Calculated properties

crystal & system & theory & d_min(Co-Co) in the cluster [Å] & d_min to surface O [Å] & Bader charge transfer from the cluster to the support (positive when the cluster loses electrons) [e] & cluster net spin magnetic moment from Hirshfeld analysis [μB] & adhesion energy relative to the free cluster frozen in its supported geometry (positive = bound) [eV] \\
\hline
Co4 cluster adsorbed on the clean (-111) surface of monoclinic ZrO2 & most stable isomer not lying flat on the surface & r2SCAN+rVV10 & 2.22 & 1.91 & 0.52 & 6.4 & 5.43 \\